reaction Mo(PhEt)2* → Mo(PhEt)* + PhEt* on Mo(110) precovered with 4.6 H per nm², 1.75 nm² cell, PhEt: ethylbenzene / RPBE//rev-vdW-DF2 (remark: the path may rise further; only an estimate, as no saddle converged; the reactant is unbound in this method, so this means little) / forward barrier E_a,fwd, referenced to the adsorbed reactant: 1.02 eV
surface reaction MoBr4(ads) → MoBr3(ads) + Br(ads) on the Mo/N-terminated (001) plane of β-Mo2N / RPBE//rev-vdW-DF2 (remark: it probably has a faster way to split; a reactant or product has no intact minimum) / forward barrier E_a,fwd, referenced to the adsorbed reactant: 0.72 eV / apparent activation barrier, referenced to the gas-phase reactant: -3.23 eV
AlH2* → AlH* + H* on Al/Sc-terminated Al3Sc(111) / r2SCAN+rVV10//rev-vdW-DF2 (remark: the same calculation in rev-vdW-DF2 missed its lab check) / forward barrier E_a,fwd, referenced to the adsorbed reactant: 0.36 eV
the reaction Co(cyclo[C(CHCH3)CHCHCHCH])(EtCp)* → Co(EtCp)* + cyclo[C(CHCH3)CHCHCHCH]* on Si-terminated CoSi2(111) / RPBE//rev-vdW-DF2 (remark: the saddle is mainly another motion than the bond's breaking) / forward barrier E_a,fwd, referenced to the adsorbed reactant: 2.02 eV
bond scission of adsorbed CH3N that gives CH2N* and H* on ruthenium (0001) / r2SCAN+rVV10//rev-vdW-DF2 (remark: the same calculation in rev-vdW-DF2 missed its lab check) / forward barrier E_a,fwd, referenced to the adsorbed reactant: 0.64 eV
cyclo[CH2CH2CH2CHCH2CH2CHCH]* → cod* + H* on Ir(211), cod: 1,5-cyclooctadiene / optB88-vdW//rev-vdW-DF2 (remark: the same calculation in rev-vdW-DF2 missed its lab check) / forward barrier E_a,fwd, referenced to the adsorbed reactant: 0.27 eV
the reaction Al(N(CH3)2)2(iPr-amd)* → Al(N(CH3)2)2* + iPr-amd* on Al-terminated θ-CuAl2(001), iPr-amd: N,N'-diisopropylacetamidinate / r2SCAN+rVV10//rev-vdW-DF2 (remark: the same calculation in rev-vdW-DF2 missed its lab check; the surface itself rearranges; a much lower path may exist; DFT didn't follow the whole path) / forward barrier E_a,fwd, referenced to the adsorbed reactant: 2.40 eV / apparent activation barrier, referenced to the gas-phase reactant: -0.03 eV
Ta(CH3)Cl* → TaCl* + CH3* on Si-terminated TaSi2(10-12) / optB88-vdW//rev-vdW-DF2 (remark: the same calculation in rev-vdW-DF2 missed its lab check) / forward barrier E_a,fwd, referenced to the adsorbed reactant: 0.48 eV
cyclo[CH(CH2CH3)CH2CH2CH2CH2]* → cyclo[C(CH2CH3)CH2CH2CH2CH2]* + H* on Rh(111) / r2SCAN+rVV10//rev-vdW-DF2 (remark: the same calculation in rev-vdW-DF2 missed its lab check; the slab's lower magnetic state isn't used) / forward barrier E_a,fwd, referenced to the adsorbed reactant: 0.81 eV / apparent activation barrier, referenced to the gas-phase reactant: -0.31 eV
Ta(CH3O)(NH)* → Ta(CH3OH)N* on the N-terminated ε-TaN(10-11) surface / optB88-vdW//rev-vdW-DF2 (remark: the same calculation in rev-vdW-DF2 missed its lab check) / forward barrier E_a,fwd, referenced to the adsorbed reactant: 2.06 eV
BN* + * → B* + N* on Al/Co-terminated CoAl(110), with * a surface site / rev-vdW-DF2 (remark: this method missed its lab check) / forward barrier E_a,fwd, referenced to the adsorbed reactant: 1.50 eV
dissociation of adsorbed SiHN(CH3)2 into adsorbed SiN(CH3)2 and H on Si/Ti-terminated C54 TiSi2(131) (a < b < c setting) / optB88-vdW//rev-vdW-DF2 (remark: the same calculation in rev-vdW-DF2 missed its lab check) / forward barrier E_a,fwd, referenced to the adsorbed reactant: 0.45 eV
decomposition of adsorbed SiHN(C(CH3)(NCH3))(CH3) to adsorbed N,N'-dimethylacetamidinate and adsorbed SiH over the Co/Si-terminated (100) surface of CoSi, Me-amd: N,N'-dimethylacetamidinate / rev-vdW-DF2 (remark: this method missed its lab check) / forward barrier E_a,fwd, referenced to the adsorbed reactant: 0.07 eV
Ti(CH3)2* → Ti(CH2)(CH3)* + H* on N/Ti-terminated TiN(100) / optB88-vdW//rev-vdW-DF2 (remark: the same calculation in rev-vdW-DF2 missed its lab check; the barrier may be too low, as DFT didn't follow the whole path; the top lies below the separated reactants or products) / forward barrier E_a,fwd, referenced to the adsorbed reactant: 0.70 eV
the reaction Ni(iPr-amd)2* → Ni(iPr-amd)* + iPr-amd* on Al/Ni-terminated NiAl(110), iPr-amd: N,N'-diisopropylacetamidinate / RPBE//rev-vdW-DF2 (remark: the barrier may be far too high, as the path may not begin at the reactant's lowest pose; only an estimate, as no saddle converged; the reactant is unbound in this method, so this means little) / forward barrier E_a,fwd, referenced to the adsorbed reactant: 1.23 eV
elementary step Ru(PF3)2* → Ru(PF3)* + PF3* on the Ru/Si-terminated (110) surface of RuSi in the CsCl structure type / r2SCAN+rVV10//rev-vdW-DF2 (remark: the same calculation in rev-vdW-DF2 missed its lab check; an earlier saddle may be higher) / forward barrier E_a,fwd, referenced to the adsorbed reactant: 1.45 eV